ZB indium phosphide was studied in HSE06, where its calculated band gap equals 1.4 eV. In experiments on it, the band gap is 1.35 eV (sphalerite, at Γ).
Within HSE06, thallium scandium thorium fluoride (TlScThF8) (Amm2, #38) is found to have a calculated band gap of 5.0 eV.
potassium yttrium thorium telluride (KYThTe4) (P2_1/m, #11) was studied in HSE06, where its calculated band gap equals 2.0 eV.
CaBa2BN3 (P4/mmm, #123) was studied in r2SCAN, where its calculated band gap equals 1.3 eV.
Within HSE06, Ta3PoI5 (P-1) is found to have a calculated band gap of 1.1 eV.
Within HSE06, HgHfF6 (R-3) is found to have a calculated band gap of 5.6 eV.
NaClF2 (R-3m, #166) was studied in HSE06, where its calculated band gap equals 4.2 eV.
sodium lanthanum europium hydride (NaLaEuH6) (P3, #143) was studied in r2SCAN, where its calculated band gap equals 0.4 eV.
Within HSE06, K2RbOI (P4/mmm, #123) is found to have a calculated band gap of 2.0 eV.
Within HSE06, manganese gallium selenide (Mn2Ga2Se5) (P-3m1, #164) is found to have a calculated band gap of 0.7 eV.
Within DD-RSH-CAM with spin-orbit coupling, Be7Se4S3 (P6_3, #173) is found to have a calculated band gap of 4.6 eV.
GeTaS3 (P2_1/m, #11) was studied in HSE06, where its calculated band gap equals 0.0 eV.
TiCl2F (Immm, #71) was studied in r2SCAN, where its calculated band gap equals 0.6 eV.
Within r2SCAN, ruthenium iridium oxide (RuIrO4) (I4_1md, #109) is found to have a calculated band gap of 0.0 eV.
cesium lithium cadmium selenide (CsLi3Cd2Se4) (P-3m1, #164) was studied in HSE06, where its calculated band gap equals 2.1 eV.
the Ru-Ta-In compound Ru2TaIn (Fm-3m, #225) was studied in HSE06, where its calculated band gap equals 0.4 eV.
La3FeO6 (Cmc21) was studied in r2SCAN, where its calculated band gap equals 2.6 eV.
Within HSE06, TaSr2SbO6 (I4/m, #87) is found to have a calculated band gap of 2.7 eV.
Within r2SCAN, the Mn-Fe-Ir compound Mn2FeIr5 (P4/mmm, #123) is found to have a calculated band gap of 0.0 eV.
Within evGW0, bismuth telluroiodide (P3m1, #156) is found to have a calculated band gap of 1.8 eV. Measurements on BiTeI (P3m1) find an optical gap of 0.46 eV (E parallel to c, possibly direct transition).
Within r2SCAN+rVV10, the Ac-Au-Sn compound AcAuSn (F-43m, #216) is found to have a calculated band gap of 0.0 eV.
Within GW (G0W0@r2SCAN), NaSr2BrO6 (C2/m) is found to have a calculated band gap of 4.0 eV.
Ca3LaSbTe3 (Pmma) was studied in HSE06, where its calculated band gap equals 0.8 eV.
Within HSE06, rubidium lithium aluminum fluoride (Rb2LiAlF6) (R-3m, #166) is found to have a calculated band gap of 10.0 eV.
MnSiB (Cmcm) was studied in HSE06, where its calculated band gap equals 0.0 eV.
BaSiB2O6 (P1, #1) was studied in G0W0 with spin-orbit coupling, where its calculated band gap equals 8.9 eV.
Li5OBr3 (Pmm2, #25) was studied in PBE, where its calculated band gap equals 3.4 eV.
K2Cu2TiSe4 (P42/mcm) was studied in r2SCAN, where its calculated band gap equals 1.6 eV.
Within r2SCAN, Y2Li3AsP2 (R-3m, #166) is found to have a calculated band gap of 0.0 eV.
Within HSE06, copper zinc titanium sulfide (Cu2ZnTiS4) (Pmn2_1, #31) is found to have a calculated band gap of 1.9 eV.
potassium copper tantalum sulfide (K2CuTaS4) (Fddd, #70) was studied in r2SCAN+rVV10, where its calculated band gap equals 2.6 eV.
Within r2SCAN+rVV10, Hg(NO3)2 (P21/c) is found to have a calculated band gap of 3.1 eV.